First-principles data

* gaseous BMe2(NEt2), name: (diethylamino)dimethylborane: r²SCAN-D4//ωB97X-D3(BJ) (remark: this method's mean absolute error is over its lab check's limit) vertical ionization potential 8.42 eV
* gas-phase dissociative ionization e⁻ + AsCl2(OtBu) → AsCl2 + OtBu⁺ (rearranged) + 2 e⁻: PBE0-D3(BJ)//ωB97X-D3(BJ) (remark: not checked against measurements) thermochemical reaction threshold ΔE(0 K) 8.89 eV
* amorphous In-Ga-Zn oxide (In:Ga:Zn = 4:2:3), In atom (bonded to 5 O at 2.09 to 2.24 Å), defect-free, quenched sample 4: r2SCAN (remark: such values missed their lab check, which had only other elements; a learned potential made the glass) ¹¹⁵In quadrupole coupling C_Q (eQV_zz/h) 228 MHz, quadrupolar asymmetry 0.89
* amorphous oxide of Ga and Zn in the atomic ratio 1:5, O atom (neighbours Ga at 1.91 Å (which has 4 O), Zn at 2.02 Å (3 O), Zn at 2.04 Å (4 O), Zn at 2.10 Å (4 O); 3.43 Å from the defect) at an O vacancy (charge +1; the missing O was bonded to 1 Ga and 2 Zn; nearest metals Zn at 1.7 Å, Zn at 1.8 Å, Ga at 2.5 Å, Zn at 2.7 Å and Zn at 2.8 Å): r2SCAN (remark: a learned potential made the glass; this form is never the stable one in HSE06) Ns↑ − Ns↓ in the atom's PAW sphere 0.005 electrons, on-site p spin magnetisation within the PAW radius 0.042 electrons
* pair of neutral He and Hf atoms in vacuum, lowest electronic state found, head-on collision, vs. center-of-mass energy: scalar-relativistic r²SCAN (remark: not checked against measurements) closest-approach distance at 300 eV 0.4674 angstrom, closest-approach distance at 1000 eV 0.295 angstrom, closest-approach distance at 3000 eV 0.1817 angstrom
* gaseous MgI: PBE0-D3(BJ) d(Mg-I), centre to ligand 2.589 angstrom, intrinsic atomic orbital partial charge on the central magnesium 0.81 e, net Bader charge on the Mg center 0.82 e
* hexagonal wurtzite GaN containing scandium on 50% of cation sites, arranged as whole columns along [0001], Ga₂₄Sc₂₄N₄₈ periodic cell, no epitaxial constraint, relaxed lattice: HSE06 (remark: not checked against measurements) ε⊥^S (static, E ⊥ c) 10.72, ε33^S (static) 13.81
* beta-Si3N4 (P63/m), O on N's site next to a vacancy of Si, charge -3, Cs symmetry, local vibrational mode: the only one found about its light atoms, in a phonon gap: r2SCAN (remark: its lab check passed, but had no case like this; further local modes may be missing; may lie within the host's longitudinal optical band) harmonic frequency ω 758 cm-1
* AlBr₃ adsorbed on Al-terminated γ-TiAl(110): rev-vdW-DF2 adsorption zero-point energy difference, adsorbed minus free state 0 eV, sum of net atomic Bader charges over the adsorbate -1.30 e, ΔWF on adsorption, 1.37 nm² per adsorbate 0.46 eV, wavenumber of the stiffest harmonic adsorbate mode 317 cm-1
* Cu (Fm-3m), C-S pair (interstitial C and S on Cu's site), 108-site supercell, 4.03 Å apart, sharing 1 host neighbour, C beside 6 Cu: r2SCAN (remark: not checked against measurements; may not be converged with the k-mesh) binding energy Eb (positive values indicate an attractive interaction) -0.022 eV
* amorphous In-Ga-Zn-O (In:Ga:Zn = 5:1:6), Zn atom (bonded to 3 O and 1 H; to 4 O without the defect; 1.72 Å from the defect) at an O vacancy holding one H (charge +1; as H on metal; the missing O was bonded to 1 In, 1 Ga and 1 Zn; nearest metals Zn at 1.8 Å, Ga at 2.0 Å, In at 2.7 Å, Zn at 3.3 Å and Zn at 3.4 Å): r2SCAN (remark: such values missed their lab check; a learned potential made the glass) ⁶⁷Zn C_Q -25.6 MHz, quadrupolar asymmetry 0.67
* gaseous PMe2(NCO), name: (isocyanato)dimethylphosphine: binary-encounter-Bethe (BEB) theory on Hartree-Fock orbitals with an ωB97M-V threshold (remark: not checked against measurements) σ_max (total electron-impact ionization) 12.8 Å², electron energy E_max at peak ionization cross section 78 eV
* the reaction 15/4 [AlH(CH3)2]2(g) + TiI4(g) → Al3Ti(s) + 4 Al(CH3)2I(g) + 1/2 AlH2(CH3)(g) + 13/2 CH4(g): CCSD(T) with measured sublimation enthalpies and rev-vdW-DF2's formation energy of the solid change in enthalpy on reaction, ΔH, at 298 K -3.00 eV
* low-density a-InGaZnO₄ model with ρ = 5.53 g·cm⁻³, In atom (neighbours O at 2.07, 2.09, 2.28, 2.37 and 2.37 Å; nearest metal Zn at 3.14 Å; 2.11 Å from the defect) with the most spin in its sphere at an O vacancy (charge +1; the missing O was bonded to 2 In and 1 Zn; nearest metals In at 2.1 Å, In at 2.1 Å, Zn at 2.7 Å, Zn at 3.6 Å and Zn at 3.7 Å): r2SCAN (remark: a learned potential made the glass; it may ionize in a larger cell; this form is never the stable one in HSE06) Ns↑ − Ns↓ in the atom's PAW sphere 0.081 electrons, on-site p spin magnetisation within the PAW radius 0.045 electrons, d-projected spin population within the atomic PAW sphere 0.004 electrons
* elementary step AlF₂I* → AlF₂* + I* at the Al/Ir-terminated (110) surface of IrAl: rev-vdW-DF2 (remark: this method missed its lab check; a pose with a barely broken bond is lower; DFT didn't follow the whole path) activation barrier relative to the adsorbed reactant 0.03 eV
* gas-phase oxidative addition Ir(MeCp) + H2 → IrH2(MeCp): r²SCAN-D4 on a saddle from the learned potential OrbMol-v2 (remark: not checked against measurements; DFT didn't confirm this saddle; strong spin-orbit coupling is left out) transition-state electronic energy relative to the separated reactants (triplet path) 10.7 kJ/mol
* CH₃C(C)C(CH₂)CH₃ adsorbate on Ru(0001): rev-vdW-DF2 sum of net atomic Bader charges over the adsorbate -0.72 e, ΔWF on adsorption, 1.02 nm² per adsorbate -0.77 eV, wavenumber of the stiffest harmonic adsorbate mode 3011 cm-1
* amorphous oxide of In and Zn in the atomic ratio 2:1, O atom (neighbours Zn at 1.93 Å (which has 4 O), In at 2.18 Å (5 O), In at 2.22 Å (5 O), In at 2.44 Å (6 O); 2.55 Å from the defect) at interstitial H (charge -1; as H on metal; nearest metals In at 1.9 Å, In at 2.1 Å, In at 3.6 Å, In at 3.7 Å and In at 3.8 Å): HSE06 on r²SCAN geometries (remark: such values missed their lab check; a learned potential made the glass; usually not the lowest form at this charge) nuclear quadrupole coupling constant C_Q of ¹⁷O -3.14 MHz, quadrupolar asymmetry 0.80
* zincblende InAs, Y substitutional on In (Y_{In}), charge state 0, defect concentration 1×10²⁰ cm⁻³, T = 300 K, within the RTA: PBEsol (partly with r²SCAN force constants) + T-matrix and Boltzmann transport (remark: the same calculation in r2SCAN missed its lab check; the host's gap nearly or wholly closes in this functional) frequency below which phonons carry 50% of the heat 0.87 THz, MFP at the 50% point of the phonon thermal conductivity accumulation function 180 nm
* the gas-phase reaction HfCpCl3 + SiH(OSiH3)3 → HfHCl3 + Si(OSiH3)3(cyclo[CHCHCHCHCH]), second reactant: a molecular model of a hydride; surface modeled: silica: PW6B95-D3(BJ)//ωB97X-D3(BJ) (remark: not checked against measurements) ΔH_rxn at 298 K 189.6 kJ/mol
* MFM capacitor at 0 V (ferroelectric: tetragonal P4mm PbTiO₃ (001), both electrodes: Pt (001)), 17 cation planes thick, ending in TiO2, fcc Pt strained to fit the film, abrupt single-domain model, with Sn in place of all the outermost cations at its top interface, at the bottom electrode: spin-polarized r²SCAN+rVV10 on geometries relaxed without spin (remark: the same calculation in r2SCAN+rVV10 missed its lab check; carriers spilled into the film in r2SCAN+rVV10, so barriers and fields reflect a pinned band edge, not the interface; includes any change in the interface's bonding) n-type Schottky barrier for P away from the electrode relative to P toward it 0.71 eV
* clean TiN(100), reaction Hf(NMe2)4 → C8H23HfN4* + H* (by C-H scission, on the surface's metal atoms; Hf(NMe2)4 = tetrakis(dimethylamido)hafnium) at a full inhibitor layer of butanethiol (bound by BuSH → C4H9S* + ½ H2; 5.6 per nm²), at a gas pressure of 10 Pa, in a 1.78 nm² simulation cell: transition-state theory on r²SCAN+rVV10 (remark: not checked against measurements; from a constrained structure, not a true saddle; its electronic state is in doubt; the final products' energy is unknown; the inhibitors move aside, over an unknown barrier; the reference layer relaxed to a lower form; with estimated vibrations) log10(r_net / s⁻¹) per site at 150 °C, competing reactions neglected -65.7, log10(r_net / s⁻¹) per site at 250 °C, competing reactions neglected -54.6, log10(r_net / s⁻¹) per site at 350 °C, competing reactions neglected -47.0
* C ingress at the Al-terminated (100) face of RuAl, 1.4 carbon atoms nm⁻², surface to subsurface (depth ≤ 2.15 Å), most stable site in each region: rev-vdW-DF2 (remark: not checked against measurements) ZPE-uncorrected overall barrier 1.55 eV, barrier zero-point correction ΔZPE -0.01 eV, frequency factor at 300 °C 7.2e+12 s⁻¹
* Pt(111)/a-ZrO₂/Pt(111), Zr atom (bonded to 5 O at 2.04 to 2.15 Å and 2 Pt at 2.83 to 3.41 Å; 2.5 Å into the amorphous ZrO2 from the electrode's outer plane) in a stack: r²SCAN ΔSCF (remark: atoms' shifts narrowly missed their lab check; one small model of the interface; the shift's zero is unsure by a few tenths of an eV) ΔBE(Zr 3d) vs. the mean in amorphous ZrO₂ at 3–5.5 Å from the metal -0.49 eV
* clean Mo(110) surface, Si atom (in ClSi; bonded to Cl, and to 4 Mo of the surface) of reacted SiCl4 (split into ClSi (on Mo) and 3 × Cl (on Mo)), at a coverage of 0.89/nm²: r²SCAN+rVV10 (remark: other products may be lower) Si-Cl bond distance 2.06 angstrom, shortest Si–Mo_surf bond distance 2.45 angstrom, largest Si(adsorbate)–Mo(surface) bond distance 2.70 angstrom, vertical offset Δz from the highest non-H atom of the pre-adsorption surface 1.8 angstrom
* InP (F-43m) at a substitutional S doping level of 3.1×10²⁰ cm⁻³ (P-site dopant fraction x = 1.56%), periodic impurity array (q = 0), undoped r2SCAN+rVV10 latt. params., w/o SOC: LAK on r²SCAN geometries (remark: not checked against measurements; the sampled k-points may miss some valleys) height of the Fermi level above the conduction band bottom in the undoped crystal with the same free-electron density and a uniform neutralising background 0.728 eV
* the gas-phase dissociation SnCl3(OSiMe3)⁻ → SnCl2(OSiMe3) + Cl⁻: ωB97M-V//ωB97X-D3(BJ) (remark: not checked against measurements) fragmentation energy at 0 K 2.34 eV
* Ru self-diffusion along the coincidence interface of Ru(0001) with Ta-terminated WC-type TaN(0001), matched at 16:13 surface cells, rotated by 13.9°, TaN strained by 2.2% and 2.2%: r2SCAN (remark: this method missed its lab check; an idealized interface) activation enthalpy of diffusion in the [2-1-10] direction, including any defect formation enthalpy 3.72 eV, activation enthalpy of diffusion in the [01-10] direction, including any defect formation enthalpy 3.72 eV, minimum activation energy over directions, referenced to bulk diffusion -1.55 eV
* the aqueous cleavage of the Si-Cl bond of Si(SiH3)3-Cl (a cluster model of silicon after a halogen's etch) by F⁻, 6 further explicit waters, etchant at 1 mol/L, associative path: ωB97M-V/C-PCM//B3LYP-D4 (remark: this method missed its lab check; the change with temperature is unreliable; rough, as its top isn't a saddle) decadic logarithm of the Eyring–Polanyi rate per bond in s⁻¹ at 80 °C with etchant at 1 mol dm⁻³ 7.0
* gas-phase reaction AlH2(CH3CH(CH3)O) → AlH2(CH3CHO) + CH3: PBE0-D3(BJ) (remark: not checked against measurements) enthalpy of reaction at 298 K 341.0 kJ/mol, ΔS at 298 K and 1 bar 181 J/(mol K)
* substitutional tungsten (W_Ga) near the interface in an amorphous Al₂O₃-on-InGaZnO₄ stack, both layers amorphous, 6.7 Å deep in a-InGaZnO₄, measured from interface 1: r2SCAN (remark: one site in one model; shallow levels aren't counted; includes a wider rearrangement of the stack) stable charge state q for any EF in the a-InGaZnO₄ gap 3 e
* Si-Si cleavage reaction between F⁻(aq) and the SiH(SiH₃)(OH)-SiH₃ cluster model of silicon, associative pathway, 3 additional explicit waters, etchant concentration 1 mol/L: r²SCAN-D4/SMD//B3LYP-D4 (remark: this method missed its lab check; rough, as its top isn't a saddle) ΔG‡(25 °C, largest rise from reactants or any earlier minimum) 56.3 kJ/mol, decadic logarithm of the Eyring–Polanyi rate per bond in s⁻¹ at 25 °C with etchant at 1 mol dm⁻³ 2.9